First-principles data

formula; symmetry; system; functional; remark; result
β-gallium sesquioxide; C2/m; Be_{Ga}-Sn_{Ga} pair, charge +1, at a 4-fold site of Ga and a 6-fold site of Ga, Cs symmetry, atom: the defect's Be, with 4 O as neighbours; r2SCAN; -; "on-site force constant (stiffest axis, with all other atoms held) 16.3 eV/Å²; on-site force constant (middle axis, with all other atoms held) 12.9 eV/Å²; on-site force constant (softest axis, with all other atoms held) 4.11 eV/Å²"
CHNH on the Al/Cu-terminated η2-CuAl(001) surface, with a the longest and b the shortest cell axis; -; -; rev-vdW-DF2; -; "net Bader charge on the adsorbate -1.00 e; work function change on adsorption (one adsorbate per 1.23 nm²) -0.36 eV; highest harmonic wavenumber of the adsorbate 3329 cm-1"
a-InGaZnO4 (cooled at 270 K/ps) with interstitial H; -; number of atoms: 168, sample index: 7, Fermi level: CBM, reference: ½H2; HISS; "a learned potential made the glass; not checked against measurements; includes a lasting rearrangement of the glass"; formation energy at the most stable site (charge -1, as a hydroxyl beside two trapped electrons) 0.10 eV
amorphous In-Zn oxide (In:Zn = 1:5); -; "O atom (of a hydroxyl; neighbours Zn at 1.96 Å (which has 3 O), Zn at 2.02 Å (4 O), Zn at 2.04 Å (4 O); H at 1.026 Å; 1.03 Å from the defect) at an O vacancy holding two H (charge +2; as one H on metal and a hydroxyl; the missing O was bonded to 4 Zn; nearest metals Zn at 1.7 Å, Zn at 2.0 Å, Zn at 2.2 Å, Zn at 2.6 Å and In at 3.1 Å)"; r2SCAN; "such values missed their lab check; a learned potential made the glass; includes a lasting rearrangement of the glass"; "quadrupole coupling C_Q of ¹⁷O 3.39 MHz; field-gradient asymmetry η 0.68"
amorphous In2O3; -; "O atom (bonded to 3 In; 3.65 Å from the defect) at an O vacancy (charge +2; the missing O was bonded to 3 In; nearest metals In at 2.0 Å, In at 2.1 Å, In at 2.2 Å, In at 3.4 Å and In at 3.6 Å)"; HSE06 on r2SCAN geometries; "such values missed their lab check; a learned potential made the glass"; quadrupole coupling C_Q of ¹⁷O 4.57 MHz
α-germanium; -; As_{Ge}-Si_{Ge} pair, at the measured lattice, charge +1, C3v symmetry, atom: the defect's Si, with 3 Ge and 1 As as neighbours; r2SCAN; -; "single-atom (Einstein) wavenumber (stiffest axis, with all other atoms held) 351 cm-1; single-atom (Einstein) wavenumber (middle axis, with all other atoms held) 351 cm-1; single-atom (Einstein) wavenumber (softest axis, with all other atoms held) 320 cm-1"
TaN(001)/a-SiO2/TaN(001) stack with 4.0 extra O atoms per nm²; -; "added N atom (bonded to 1 Si at 1.69 Å and 1 Ta at 1.78 Å with an angle of 129°; 2.0 Å into the amorphous SiO2 from the electrode's outer plane) at interstitial N (2.0 Å into the amorphous SiO2 from the electrode's outer plane) in a stack"; LAK ΔSCF on r2SCAN geometries; "atoms' shifts narrowly missed their lab check; one small model of the interface; atoms move off their sites"; "core-level N 1s binding energy (from the Fermi level, calibrated to one measured line) 395.93 eV; core-level N 1s binding-energy shift (relative to the mean line inside the electrode without the defect) -2.07 eV"
splitting of surface-bound HCOOH into surface-bound CHOH and O on the rhodium (211) surface already carrying 1.7 cyclopentadienyl ligands per square nanometer; -; cell cross-section 1.78 nm^2; r2SCAN+rVV10//rev-vdW-DF2; "not checked against measurements; the search may have missed a lower arrangement of the layer; the slab's lower magnetic state isn't used"; reaction energy (each species adsorbed separately) -0.29 eV
a-InGaO (In:Ga = 1:1); -; O atom (bonded to 2 In and 2 Ga at 2.01 to 2.11 Å), pristine, quenched model 6; LAK on r2SCAN geometries; "such values missed their lab check; a learned potential made the glass"; quadrupole coupling C_Q of ¹⁷O 2.05 MHz
BP (F-43m) with C on 3.12% of the P sites (1.3×10²¹ cm⁻³); -; periodic array of neutral dopants, at the undoped r2SCAN lattice, no spin-orbit coupling; r2SCAN; not checked against measurements; dopant scattering potential for holes (rms matrix element times cell volume, between states 0.69 Å⁻¹ apart and 0.43 eV from the band edge) 23 eV Å³
amorphous In-Zn oxide (In:Zn = 1:2); -; "O atom (bonded to 1 In and 3 Zn; 3.07 Å from the defect) at an O vacancy holding two H (charge +2; as one H on metal and a hydroxyl; the missing O was bonded to 2 In and 2 Zn; nearest metals In at 2.1 Å, Zn at 2.1 Å, Zn at 2.4 Å, In at 2.8 Å and Zn at 3.0 Å)"; HSE06 on r2SCAN geometries; "such values missed their lab check; a learned potential made the glass"; quadrupole coupling C_Q of ¹⁷O -2.84 MHz
reaction H2* + I* → HI* + H* on Al/Cu-terminated θ-CuAl2(101); -; -; harmonic transition-state theory on rev-vdW-DF2; this method missed its lab check on barriers; "log10 of the forward rate constant in s⁻¹ (200 °C, per site at unit coverages) -2.7; log10 of the forward rate constant in s⁻¹ (300 °C, per site at unit coverages) -0.6; log10 of the forward rate constant in s⁻¹ (400 °C, per site at unit coverages) 1.0; log10 of the backward rate constant in s⁻¹ (300 °C, per site at unit coverages) 12.4"
H adatom on Nb(100); -; -; r2SCAN+rVV10; -; "distance to the nearest Nb atom (at its lowest site) 1.96 Å; height above the clean surface's outermost atom (at its lowest site) 1.43 Å; Bader charge (at its lowest site) -0.59 e; magnitude of its Hirshfeld spin moment (at its lowest site) 0.00 μB"
zinc-blende InP; F-43m; O on P's site next to Si on In's site, charge +2, atom: P with 1 Si at 2.30 Å and 3 In at 2.60 to 2.61 Å, 2.3 Å from the defect; r2SCAN ΔSCF; "such values missed their lab check, which had only other elements; one k-point can split like atoms by about 0.3 eV"; "core-level P 2p binding-energy shift (relative to the perfect crystal) 0.74 eV; initial-state part of the P 2p shift (relative to the perfect crystal) 0.67 eV; final-state (screening) part of the P 2p shift (relative to the perfect crystal) 0.07 eV"
Al3GaP4; P-43m; Mg_{Al}, ordered phase of the alloy; DD-RSH-CAM; -; "distance from the Mg atom to its nearest neighbour, P (charge 0) 2.45 Å; displacement of the Mg atom from the lattice site (charge 0) 0.03 Å"
amorphous In-Ga-Zn-O (In:Ga:Zn = 5:1:6); -; "Zn atom (bonded to 5 O; to 4 O without the defect; 2.43 Å from the defect) at an O vacancy holding one H (charge -1; as H on metal; the missing O was bonded to 4 In; nearest metals In at 1.5 Å, In at 2.1 Å, In at 2.2 Å, In at 2.5 Å and Zn at 3.7 Å)"; LAK on r2SCAN geometries; "such values missed their lab check; a learned potential made the glass; it may ionize in a larger cell; metals trap two of the electrons, and in HSE06 such forms are almost never as stable as charge +1"; quadrupole coupling C_Q of ⁶⁷Zn -24.1 MHz
uncoated GaN(10-10) substrate; -; ordered monolayer of the phosphonic acid C11H25O3P (R-PO(OH)2 → RPO3H* + H*, R = undecyl, H* on a surface anion), 3.04 molecules/nm², 1 per cell; r2SCAN+rVV10 on rev-vdW-DF2 geometries; "this kind of calculation missed its lab check; such changes were mostly too negative; protons moved, so the layer isn't quite the equation's product"; change in work function on coating (the step in the vacuum level, with no band bending) 0.56 eV
monoclinic HfO2; P21/c; Sn on Hf's site next to Sn on Hf's site, in its lowest form at each charge; HSEsol; not checked against measurements; "lowest principal value of the elastic dipole (positive if it expands the crystal) (charge 0) -3.1 eV; middle principal value of the elastic dipole (positive if it expands the crystal) (charge 0) -1.4 eV; highest principal value of the elastic dipole (positive if it expands the crystal) (charge 0) 3.8 eV"
4H-SiC; P63mc; S on C's site next to a vacancy of Si, 4H polytype, charge +1, spin 3/2, on the hexagonal site of Si and the quasi-cubic site of C, about Cs symmetry, nucleus: C with 3 Si at 1.84 to 1.85 Å, with the most spin, mean of 3 alike; HSE06; "a state with opposed spins is lower; the ground state is unsure"; "isotropic ¹³C hyperfine coupling a 34.6 MHz; axial ¹³C hyperfine coupling b (A∥ = a + 2b) 21.2 MHz; net spin on the atom (in its Voronoi cell) 0.745 electrons; net s spin on the atom (in its PAW sphere) 0.027 electrons; net p spin on the atom (in its PAW sphere) 0.362 electrons"
monoclinic ZrO2(-111) surface, hydroxylated to 2.3 terminal OH nm⁻² and 2.3 bridging OH nm⁻², with 2.3 H2O nm⁻²; -; reaction O-H* + AlMe2(OiPr) → O-AlMe(OiPr)* + CH4 (first ligand exchange), periodic surface cell, 1.33 nm²; rev-vdW-DF2//r2SCAN+rVV10; "not checked against measurements; other bonds change too"; adsorption energy before reaction (negative if bound) -2.08 eV
a-InGaO (In:Ga = 1:5); -; "Ga atom (bonded to 4 O; 3.84 Å from the defect) at interstitial H (charge +1; as a hydroxyl; nearest metals Ga at 2.4 Å, In at 2.6 Å, Ga at 2.7 Å, Ga at 2.9 Å and Ga at 3.0 Å)"; HSE06 on r2SCAN geometries; "such values missed their lab check; a learned potential made the glass"; quadrupole coupling C_Q of ⁷¹Ga 11.8 MHz
α-quartz silicon(IV) oxide; P3221; Hf_{Si}-Va_{O} pair, charge +2, atom: O with 3 Si at 1.77 to 1.84 Å, 1.8 Å from the defect; r2SCAN ΔSCF; such values missed their lab check; final-state (screening) part of the O 1s shift (relative to the perfect crystal) -0.41 eV
acac loss from adsorbed Ru(acac)2(CO)2, giving Ru(acac)(CO)2* and acac*, over Ru(0001) at a precoverage of 7.5 O atoms per nm²; -; 1.59 nm² cell, acac: acetylacetonate; harmonic transition-state theory on RPBE//rev-vdW-DF2; "only an estimate, as no saddle converged; may be too fast, as any rise to the separated fragments isn't counted; the reactant is unbound in this method, so this means little"; "log10 of the forward rate constant in s⁻¹ (200 °C) 6.0; log10 of the forward rate constant in s⁻¹ (300 °C) 7.4; log10 of the forward rate constant in s⁻¹ (400 °C) 8.4"
a-InGaO (In:Ga = 2:1); -; "H atom (of a hydroxyl; nearest O at 1.026 and 1.51 Å; its O has Ga at 1.86 Å (which has 5 O), In at 2.16 Å (5 O)) at interstitial H (charge +1; as a hydroxyl; nearest metals In at 2.3 Å, Ga at 2.4 Å, Ga at 2.7 Å, In at 3.0 Å and In at 3.2 Å)"; LAK on r2SCAN geometries; "such values missed their lab check, which had only other elements; a learned potential made the glass"; "quadrupole coupling C_Q of ²H 0.139 MHz; field-gradient asymmetry η 0.13"
molybdenum; Im-3m; random substitution of molybdenum by rhodium, 12.0 for every 100 atomic sites of the perfect crystal; r2SCAN on PBEsol geometries; -; "rough share of the projected density of states at the Fermi level (on Mo) 81 %; rough share of the projected density of states at the Fermi level (on Rh) 19 %"
reaction Ir(C2H4)2(acac)* → Ir(C2H4)2* + acac* on Ir(111) precovered with 5.0 C2H5 per nm²; -; 1.61 nm² cell, acac: acetylacetonate; harmonic transition-state theory on rev-vdW-DF2; "this method missed its lab check on clean surfaces' barriers; the barrier may be too high, as the path starts above the reactants' lowest state; DFT didn't follow the whole path; may be too fast, as any rise to the separated fragments isn't counted"; "log10 of the forward rate constant in s⁻¹ (200 °C) -18.6; log10 of the forward rate constant in s⁻¹ (300 °C) -13.4; log10 of the forward rate constant in s⁻¹ (400 °C) -9.7; log10 of the reaction probability per collision from the gas (300 °C, if the layer doesn't block it) -25.1"
the reaction H2O* + I* → HI* + OH* on Si-terminated HfSi(210) (axes b < c < a); -; -; rev-vdW-DF2; "this method missed its lab check; a lower minimum lies just before the saddle"; activation barrier from the separately adsorbed reactants 0.97 eV
Ge(001) with an overlayer of GeO2; -; "Ge atom (bonded to 5 O at 1.75 to 2.00 Å; 3.3 Å from the defect's centre; 2.9 Å into the amorphous GeO2 from the interface) at interstitial H (charge -1; 0.1 Å into the amorphous GeO2 from the interface) in a stack"; HSE06; "one small model of the interface; includes a wider rearrangement of the stack; atoms move off their sites"; intrinsic-atomic-orbital (IAO) charge of Ge (ground state) 1.61 e
reaction Ru(dmbd)(CO)3* → Ru(CH3C(CH2)C(CH2)CH2)(CO)3* + H* on Al-terminated RuAl(100) precovered with 16.1 H per nm²; -; 1.61 nm² cell, dmbd: 2,3-dimethylbutadiene; harmonic transition-state theory on r2SCAN+rVV10//rev-vdW-DF2; "the same calculation in rev-vdW-DF2 missed its lab check on clean surfaces' barriers; may be too fast, as any rise to the separated fragments isn't counted"; "log10 of the forward rate constant in s⁻¹ (200 °C) 2.3; log10 of the forward rate constant in s⁻¹ (300 °C) 4.1; log10 of the forward rate constant in s⁻¹ (400 °C) 5.4; log10 of the reaction probability per collision from the gas (300 °C, if the layer doesn't block it) 0.0"
amorphous In-Ga-Zn oxide (In:Ga:Zn = 1:3:6); -; "Zn atom (bonded to 4 O; to 5 O without the defect; 2.43 Å from the defect) at an O vacancy (charge 0; the missing O was bonded to 3 In and 1 Zn; nearest metals In at 2.0 Å, Zn at 2.4 Å, In at 2.5 Å, In at 2.5 Å and In at 3.0 Å)"; r2SCAN; "such values missed their lab check; a learned potential made the glass; it may ionize in a larger cell"; "quadrupole coupling C_Q of ⁶⁷Zn 21.4 MHz; field-gradient asymmetry η 0.66"
hydroxylated α-Al2O3(0001) surface with 15.3 bridging OH groups per nm²; -; band of the O-H stretch of hydrogen-bonded OH bonded to two Al (one mode per cell) at the reacting site after the step Ru(dmbd)(CO)3 → Ru(dmbd)(CO)2* + CO (dmbd = 2,3-dimethylbutadiene), supercell cross-section 1.4 nm²; r2SCAN+rVV10; "such values missed their lab check in r2SCAN+rVV10; the product may have lower forms"; "harmonic wavenumber 3668 cm-1; harmonic wavenumber with D in place of H 2671 cm-1"
a-GaZnO (Ga:Zn = 1:2); -; "Zn atom (bonded to 4 O; 3.54 Å from the defect) at an O vacancy (charge +2; the missing O was bonded to 1 Ga and 2 Zn; nearest metals Zn at 1.7 Å, Ga at 2.6 Å, Zn at 3.1 Å, Zn at 3.2 Å and Ga at 3.3 Å)"; HSE06 on r2SCAN geometries; "such values missed their lab check; a learned potential made the glass"; quadrupole coupling C_Q of ⁶⁷Zn 14.4 MHz